DFT results

Crystal, Symmetry, Method, Result
K2PtI6 (dipotassium hexaiodoplatinate), P4/mnc, r²SCAN+rVV10, occupation n_3p per K atom 6.0; occupied K 3p band centre relative to the VBM -13.10 eV; occupation n_5d per Pt atom 8.7; occupied Pt 5d band centre relative to the VBM -3.45 eV; occupation n_5p per I atom 5.3; occupied I 5p band centre relative to the VBM -1.63 eV
intermetallic IrAu2Sn6, Immm, r2SCAN, occupation n_5p per Sn atom 2.5; normalized first moment of the occupied Sn 5p projected density of states about E_F -3.94 eV
AcBeThN3 (actinium beryllium thorium nitride), P21/m, r2SCAN, occupation n_5f per Th atom 0.7; occupied Th 5f band centre relative to the VBM -1.38 eV; occupation n_2p per N atom 4.0; occupied N 2p band centre relative to the VBM -1.85 eV
K4Li2TiGe4O13, P4nc, r2SCAN, occupation n_3p per K atom 6.0; occupied K 3p band centre relative to the VBM -11.33 eV; occupation n_3d per Ti atom 2.0; occupied Ti 3d band centre relative to the VBM -2.13 eV; occupation n_4s per Ge atom 0.5; occupied Ge 4s band centre relative to the VBM -6.87 eV
Ca2CuAu, P21/m, r2SCAN, occupation n_3d per Cu atom 9.9; normalized first moment of the occupied Cu 3d projected density of states about E_F -2.86 eV; occupation n_5d per Au atom 9.8; normalized first moment of the occupied Au 5d projected density of states about E_F -5.08 eV
B2BaMnO6, R-3, r²SCAN+U, occupation n_2p per O atom 5.0; occupied O 2p band centre relative to the VBM -2.76 eV
ThCu2Si2 (thorium copper silicide), I4/mmm, r2SCAN, occupation n_6d per Th atom 3.0; normalized first moment of the occupied Th 6d projected density of states about E_F -3.47 eV; occupation n_5f per Th atom 0.6; normalized first moment of the occupied Th 5f projected density of states about E_F -2.19 eV; occupation n_3d per Cu atom 9.7; normalized first moment of the occupied Cu 3d projected density of states about E_F -4.14 eV
YTaRh2Sb2, Pmn21, r2SCAN, occupation n_4d per Y atom 2.2; occupied Y 4d band centre relative to the VBM -2.35 eV; occupation n_5d per Ta atom 3.8; occupied Ta 5d band centre relative to the VBM -2.61 eV; occupation n_4d per Rh atom 8.4; occupied Rh 4d band centre relative to the VBM -2.93 eV
NbRuPtCu, Pmmm, r2SCAN, occupation n_3d per Cu atom 9.7; normalized first moment of the occupied Cu 3d projected density of states about E_F -3.31 eV
intermetallic Ta2Co3Rh3, Pmmm, r2SCAN, occupation n_5d per Ta atom 3.9; normalized first moment of the occupied Ta 5d projected density of states about E_F -3.34 eV; occupation n_3d per Co atom 7.8; normalized first moment of the occupied Co 3d projected density of states about E_F -2.14 eV; occupation n_4d per Rh atom 8.3; normalized first moment of the occupied Rh 4d projected density of states about E_F -3.14 eV
Cu2ZrTeSeS, C2/m, r2SCAN, occupation n_5p per Te atom 4.5; normalized first moment of the occupied Te 5p projected density of states about E_F -3.06 eV; occupation n_4p per Se atom 4.6; normalized first moment of the occupied Se 4p projected density of states about E_F -3.72 eV; occupation n_3p per S atom 4.8; normalized first moment of the occupied S 3p projected density of states about E_F -4.51 eV
Na3Li2TlI6, C2/m, r²SCAN+rVV10, occupation n_6s per Tl atom 2.0; occupied Tl 6s band centre relative to the VBM -3.88 eV; occupation n_6p per Tl atom 1.1; occupation n_5p per I atom 5.6; occupied I 5p band centre relative to the VBM -1.80 eV